DFT results

| compound | symmetry | theory | result |
|---|---|---|---|
| Ir₂ZrMg | Fm3̄m, No. 225 | r²SCAN | elastic modulus c11 295 GPa; elastic modulus c12 143 GPa; elastic modulus c44 110 GPa |
| ZnPt₃La₂Si₄ | P4̄m2, No. 115 | r²SCAN | formation energy -1.1 eV/atom |
| NiZr₄ | P1̄, No. 2 | r²SCAN | calculated band-gap energy 0.0 eV |
| AlMg₂Y | F4̄3m, No. 216 | r²SCAN | yttrium 4d occupation number per atom 2.8; DOS-weighted average of E − EF over occupied Y 4d states -2.12 eV; aluminum 3p occupation number per atom 3.0; DOS-weighted average of E − EF over occupied Al 3p states -2.55 eV |